{"compound": "clean m-HfO2(001)", "system": "C atom (bonded to 2 C and N) of intact adsorbed aniline, areal coverage of 0.95 per square nanometer", "method": "PBEsol ΔSCF on r2SCAN+rVV10 geometries", "remark": "its lab check passed, but had no case like this; the surface is metastable, as it has a lower form", "core-level C 1s binding energy (from the vacuum level of the adsorbate-free surface, calibrated to one measured line) [eV]": 291.52}
{"compound": "a-Al2O3 with a surface OH coverage of 7.2 per nm²", "system": "tricarbonyl(trimethylenemethane)ruthenium adsorbed on a full inhibitor layer of (dimethylamino)trimethylsilane (bound by SiMe3(NMe2) + H* → SiC3H9* + C2H7N; 2.7 per nm²), less one molecule per cell,, at a gas pressure of 10 Pa, in a 1.11 nm² simulation cell", "method": "transition-state theory on r2SCAN+rVV10", "remark": "not checked against measurements; one patch of a glass that a learned potential made; the slab has a lower form; with estimated vibrations", "log10 of the equilibrium fractional coverage by the intact molecule, ignoring reactions (250 °C)": -7.3}
{"compound": "polar orthorhombic (space group No. 29) ZrO2 co-substituted with Al (6.25% of cation sites) and Ce (3.12% of cation sites) plus compensating O-site vacancies (1.56% of O sites)", "system": "0 GPa, one Zr29Al2CeO63 quasirandom supercell, spatially uniform +P to −P switching, tetragonal pathway", "method": "LDA", "remark": "the same calculation in r2SCAN+rVV10 missed its lab check; real films switch at far lower fields", "intrinsic coercive field from the path's steepest slope (forward) [MV/cm]": 13.8, "intrinsic coercive field from the path's steepest slope (backward) [MV/cm]": 12.6}
{"compound": "gaseous WCl4(NH2)", "system": "name: amidotetrachlorotungsten", "method": "ωB97M-V//ωB97X-D3(BJ)", "remark": "not checked against measurements", "vertical ionization energy [eV]": 8.73, "adiabatic ionization energy [eV]": 8.53, "vertical electron affinity [eV]": 2.85, "adiabatic electron affinity [eV]": 3.13, "anion vertical detachment energy [eV]": 3.36}
{"compound": "Au_4 on bare Ge(100)-p(2×2) featuring buckled surface dimers, no passivation", "method": "r2SCAN+rVV10", "remark": "this method missed its lab check; reactions weren't searched for, so a lower one may exist", "energy of a form that breaks surface bonds, relative to the lowest intact form [eV]": -0.53}
{"compound": "H:Si0.5Ge0.5(100)-(2×1) with both atoms of every dimer singly H-terminated", "system": "O atom (in OH; bonded to H, and to Si of the surface; one of 2 alike) of reacted H2O2 (split into 2 × OH (on Si)), areal coverage of 0.82 per square nanometer", "method": "r2SCAN on r2SCAN+rVV10 geometries", "remark": "one random arrangement of the alloy; other products may be lower", "Bader charge of O (ground state) [e]": -1.49, "Bader charge of O (with the core hole, counting its charge) [e]": -0.88, "adsorbate's gain of Bader electrons with the core hole (which overstates the charge transfer)": 0.24, "range of the initial-state O 1s shifts over the like atoms (highest less lowest) [eV]": 0.07}
{"compound": "Br-atom loss on electron ionization of gaseous TaBr5 (products: TaBr4⁺ + Br + 2 e⁻)", "method": "B2GP-PLYP-D3(BJ)//ωB97X-D3(BJ)", "remark": "not checked against measurements", "thermochemical threshold energy at 0 K [eV]": 9.74}
{"compound": "α-cristobalite SiO2(101) with 4.9 Q³ silanols/nm²", "system": "Hf atom (in Cl3H2HfO3Sn; bonded to 2 O and 3 Cl) of the adsorbed product of the step Sn-O-H* + HfCl4 → Sn-O-HfCl3* + HCl (earlier: SnCl4 binds at O-H and loses Cl as HCl, then H2O replaces the grafted group's Cl with OH, releasing HCl (three times)), areal coverage of 0.61 per square nanometer", "method": "r2SCAN ΔSCF on r2SCAN+rVV10 geometries", "remark": "not checked against measurements; the product may have lower forms; less sure for a transition metal in a compound", "core-level Hf 4f7/2 binding-energy shift (relative to Hf bonded to 4 Cl in gaseous HfCl4) [eV]": -1.17, "initial-state part of the Hf 4f7/2 shift (relative to Hf bonded to 4 Cl in gaseous HfCl4) [eV]": -0.56, "final-state (screening) part of the Hf 4f7/2 shift (relative to Hf bonded to 4 Cl in gaseous HfCl4) [eV]": -0.61}
{"compound": "free-standing (-111) slab of monoclinic (P21/c) ZrO2 with 5 cation layers", "system": "added O coverage of 1 per 44 Å² on each face, bound as peroxide", "method": "one-shot HSE06 on r2SCAN+rVV10 orbitals and geometries", "remark": "not checked against measurements; the k-mesh can miss a band edge", "electron affinity (from the bulk band edge, mean of both faces) [eV]": 2.79}
{"compound": "gas-phase reaction e + SnOBr2 → SnOBr + Br⁺ + 2e", "method": "CCSD(T)//ωB97X-D3(BJ)", "remark": "not checked against measurements", "thermochemical threshold energy at 0 K [eV]": 14.14}
{"compound": "substitutional Cl on the O site in amorphous In-Ga-O (In:Ga = 1:5)", "system": "O site originally coordinated by three Ga atoms at 1.83, 1.95 and 1.95 Å", "method": "HSE06 (relaxed in HSE06)", "remark": "a learned potential made the glass; not checked against measurements; one site in one model", "transition level below conduction band (+1/-1) [eV]": -0.46}
{"compound": "bare copper(111)", "system": "reaction Hf(NMe2)4 → Hf(NMe2)3* + NMe2* (Hf(NMe2)4 = tetrakis(dimethylamido)hafnium) at a full inhibitor layer of benzotriazole (bound by benzotriazole → C6H4N3* + ½ H2; 4.7 per nm²), in-plane cell area 1.48 nm²", "method": "optB88-vdW//r2SCAN+rVV10", "remark": "not checked against measurements; a surface atom is drawn up, over an unknown barrier; from a constrained structure, not a true saddle", "transition-state energy (relative to the separated reactants) [eV]": 2.62, "activation barrier (from the adsorbed state) [eV]": 3.49}
{"compound": "o-ZrRuP", "system": "r2SCAN cell and atomic positions, with c > a > b", "method": "r2SCAN + Boltzmann transport with a constant mean free path", "remark": "this method missed its lab check; the bands' parts of the mean Hall coefficient nearly cancel, so unequal scattering could change even its sign", "apparent carrier density from the size of the mean Hall coefficient at 295 K [×10²² cm⁻³]": 39.3, "Hall mobility at 295 K per nm of mean free path [cm²/(V s)]": 0.0920}
{"compound": "Cu2O(100) surface bearing 5.6 bridging OH groups per nm², representing the native oxide of copper", "system": "reaction [C4H9O3P]H* + MoCl5 → [C4H9O3P]MoCl4* + HCl at a full inhibitor layer of butylphosphonic acid (bound by BuPO3H2 + OH* → PC4H10O3* + H2O; 5.6 per nm²), less one molecule per cell,, at a gas pressure of 10 Pa, in a 1.43 nm² simulation cell", "method": "transition-state theory on rev-vdW-DF2//r2SCAN+rVV10", "remark": "not checked against measurements; from a constrained structure, not a true saddle; its electronic state is in doubt; the adsorbed precursor is ionized, so this holds only at about one per cell; the reference layer relaxed to a lower form; the true top may be higher; with estimated vibrations", "log10 of the rate constant of the reaction from the adsorbed state in s⁻¹ (400 °C)": -4.4}
{"compound": "clean (110) surface of molybdenum", "system": "Cl atom (bonded to 3 Mo of the surface; one of 3 alike) of reacted Si(nPr)Cl3 (split into C3H7Si (on Mo) and 3 × Cl (on Mo)), areal coverage of 0.89 per square nanometer", "method": "r2SCAN+rVV10", "remark": "other products may be lower", "shortest bond length Cl-Mo (to the surface) [Å]": 2.49, "longest bond length Cl-Mo (to the surface) [Å]": 2.59, "height above the adsorbate-free surface's top heavy atom [Å]": 2.0}
{"compound": "a-TiO2 with a surface OH coverage of 4.1 per nm²", "system": "reaction [C2H3O2]* + MoCl5 → Cl* + [C2H3O2]MoCl4* at a full inhibitor layer of acetic acid (bound by AcOH + OH* → C2H3O2* + H2O; 4.1 per nm²), less one molecule per cell,, in-plane cell area 1.46 nm²", "method": "optB88-vdW//r2SCAN+rVV10", "remark": "not checked against measurements; an unconfirmed saddle; one patch of a glass that a learned potential made; other bonds change too", "transition-state energy (relative to the separated reactants) [eV]": -0.29, "activation barrier (from the adsorbed state) [eV]": 0.96}
{"compound": "LaRhIn2", "space_group": "Cmcm", "system": "r2SCAN structure, axes a < c < b", "method": "PBEsol", "product ρλ of resistivity and mean free path (constant mean free path, along a) [×10⁻¹⁶ Ω m²]": 21.0, "product ρλ of resistivity and mean free path (constant mean free path, along b) [×10⁻¹⁶ Ω m²]": 20.4, "product ρλ of resistivity and mean free path (constant mean free path, along c) [×10⁻¹⁶ Ω m²]": 17.1, "product ρλ of resistivity and mean free path (constant mean free path, from the conductivity's mean over directions) [×10⁻¹⁶ Ω m²]": 19.3}
{"compound": "amorphous oxide with a metal composition of In:Ga:Zn = 1:1:4", "system": "O atom (bonded to 1 Ga and 3 Zn; 3.61 Å from the defect) at interstitial H (charge +1; as a hydroxyl; nearest metals In at 2.5 Å, Zn at 2.5 Å, Zn at 2.5 Å, Zn at 2.7 Å and In at 2.8 Å)", "method": "r2SCAN", "remark": "such values missed their lab check; a learned potential made the glass; includes a lasting rearrangement of the glass", "quadrupole coupling C_Q of ¹⁷O [MHz]": -4.39, "field-gradient asymmetry η": 0.54}
{"compound": "C dangling bond back-bonded to three Si atoms near the interface of SiO2 on the polar faces of 4H-SiC (model 2)", "system": "0.9 Å inside 4H-SiC from interface 2, SiO2/4H-SiC on the (000-1) C face", "method": "TASK", "remark": "one site in one model; one charge is only metastable; the same calculation in HSE06 failed its lab check", "transition level above valence band of 4H-SiC (+1/0) [eV]": -0.40}
{"compound": "the second transition state in the aqueous cleavage of the Si-Si bond of Si(SiH3)(OH)2-SiH3 (a cluster model of silicon) by two HF", "system": "3 further explicit waters, etchant at 1 mol/L, its parts already together, associative path; at this point: Si-Si breaks and 3 H transfers", "method": "B3LYP-D4/C-PCM", "Si-Si distance (bond to the leaving group) [Å]": 3.525, "magnitude of the imaginary frequency [cm-1]": 47}
{"compound": "amorphous oxide with a metal composition of In:Ga:Zn = 4:1:1", "system": "In atom (with a share of the trapped electrons; neighbours O at 2.02, 2.14 and 2.19 Å; nearest metal Ga at 2.77 Å; 2.6 Å from the defect) at interstitial H (charge -1; as a hydroxyl; nearest metals In at 2.6 Å, In at 2.6 Å, Zn at 2.7 Å, In at 2.8 Å and In at 2.8 Å)", "method": "r2SCAN ΔSCF", "remark": "not checked against measurements; a learned potential made the glass; metals trap two of the electrons, and in HSE06 such forms are almost never as stable as charge +1; without the cell's charged background, about 0.2 eV higher per unit of positive charge", "core-level In 3d binding-energy shift (relative to its element's mean in the defect-free film) [eV]": -0.34}
{"compound": "gas-phase dissociative electron attachment e⁻ + VO(OMe)2 → VO(OMe) + OCH3⁻", "method": "PBE0-D3(BJ)//ωB97X-D3(BJ)", "remark": "not checked against measurements", "thermochemical threshold energy at 0 K [eV]": 2.73}
{"compound": "the reaction CoF2* → CoF* + F* on Co/Si-terminated CoSi(100)", "method": "r2SCAN+rVV10//rev-vdW-DF2", "remark": "the same calculation in rev-vdW-DF2 missed its lab check; the energy of spin polarization is rev-vdW-DF2's; no saddle, as the path falls straight to the products; the slab's lower magnetic state isn't used", "energy of the proposed path's top above the adsorbed reactant [eV]": 0.13}
{"compound": "Cl at the Σ5 (210)[001] symmetric tilt grain boundary of Rh (fcc)", "system": "substitutional at Rh site, 1.24 solute atoms/nm²", "method": "PBEsol + Landauer transport", "remark": "the same calculation in r2SCAN missed its lab check on pure metals' clean boundaries; may not be converged", "specific resistance added to the clean boundary's [fΩ m²]": 0.072, "specific resistance [fΩ m²]": 0.390, "mean electron reflection probability [%]": 47.7, "Landauer conductance per area [×10¹⁵ S/m²]": 1.223}
{"compound": "gas-phase dissociative ionization e⁻ + InMe2(CH2tBu) → InMe(CH2tBu) + CH3⁺ + 2 e⁻", "method": "B2GP-PLYP-D3(BJ)//ωB97X-D3(BJ)", "remark": "not checked against measurements", "thermochemical threshold energy at 0 K [eV]": 12.41}
{"compound": "GaN", "system": "V(N), net magnetization 1 μB (q = +2), 0 μB (q = +1)", "method": "HISS", "remark": "one charge is never the lowest (negative U); this method missed its lab check", "transition level above valence band (+2/+1) [eV]": 0.87, "transition level below conduction band (+2/+1) [eV]": 3.19}
{"compound": "bare Si(100), with buckled dimers (p(2×2))", "system": "surface Si atom (bonded to 3 Si, and to Al of the adsorbate; 0.4 Å below the adsorbate-free surface's top heavy atom) beside intact adsorbed AlCl3, coverage 0.85 per nm²", "method": "HSE06 ΔSCF on r2SCAN+rVV10 geometries", "remark": "its lab check passed, but had no case like this", "core-level Si 2p3/2 binding energy (from the vacuum level of the adsorbate-free surface, calibrated to one measured line) [eV]": 104.23, "core-level Si 2p3/2 binding-energy shift (relative to the substrate's own line) [eV]": -0.06}
{"compound": "gas-phase dissociation Ru(OMe)3⁻ → Ru(OMe)2 + OCH3⁻", "method": "ωB97M-V//ωB97X-D3(BJ)", "remark": "not checked against measurements; a ground state's spin is unsure", "dissociation energy at 0 K [eV]": 2.65}
{"compound": "InGaZnO4 quenched into the amorphous state at 270 K ps⁻¹", "system": "Zn atom (neighbours O at 1.93, 2.00 and 2.04 Å; H at 1.69 Å; nearest metal Zn at 2.83 Å; 1.64 Å from the defect) at an O vacancy holding one H (charge +1; as H on metal; the missing O was bonded to 1 In, 1 Ga and 2 Zn; nearest metals Zn at 1.6 Å, In at 2.2 Å, Zn at 2.6 Å, Ga at 3.1 Å and In at 3.4 Å)", "method": "LAK ΔSCF on r2SCAN geometries", "remark": "not checked against measurements; a learned potential made the glass; includes a lasting rearrangement of the glass; without the cell's charged background, about 0.2 eV higher per unit of positive charge", "core-level Zn 2p binding-energy shift (relative to its element's mean in the defect-free film) [eV]": 0.07}
{"compound": "180° domain wall parallel to (31-40) in ZnO (wurtzite, P6_3mc)", "system": "IDB* structure, kink-kink separation 3.5 cells, kink-mediated wall motion using the existing kinks, ε_biax = +4% (⊥ polar axis)", "method": "HSE06 on r2SCAN+rVV10 geometries", "remark": "not checked against measurements; small changes of the gap are unreliable", "calculated band gap (of a single domain, on the supercell's k-mesh) [eV]": 2.50, "calculated band gap (with the walls, on the supercell's k-mesh) [eV]": 2.50, "valence band edge relative to a single domain's [eV]": 0.01, "conduction band edge relative to a single domain's [eV]": 0.01}
{"compound": "CH adlayer on the Si-terminated PtSi(011) surface (axes b < a < c)", "system": "slab cell with a surface area of 1.58 nm²", "method": "rev-vdW-DF2", "remark": "not checked against measurements; the surface itself rearranges", "mean formation energy per adsorbate (7.6 per nm², against CH4(g) and H2(g)) [eV]": 1.80, "mean formation energy per adsorbate (8.2 per nm², against CH4(g) and H2(g)) [eV]": 1.87, "mean formation energy per adsorbate (10.1 per nm², against CH4(g) and H2(g)) [eV]": 1.96}
{"compound": "ScSi(010) surface reaction cyclo[CH2CH2CH2CH2CH](ad) → cyclo[CH2CH2CH2CHCH](ad) + H(ad) (Sc/Si-terminated, axis convention c < a < b)", "method": "harmonic transition-state theory on RPBE//rev-vdW-DF2", "remark": "the program warned about an electronic state", "log10 of the forward rate constant in s⁻¹ (200 °C)": 7.3, "log10 of the forward rate constant in s⁻¹ (300 °C)": 8.3, "log10 of the forward rate constant in s⁻¹ (400 °C)": 9.1, "log10 of the backward rate constant in s⁻¹ (300 °C, per site at unit coverages)": 10.1}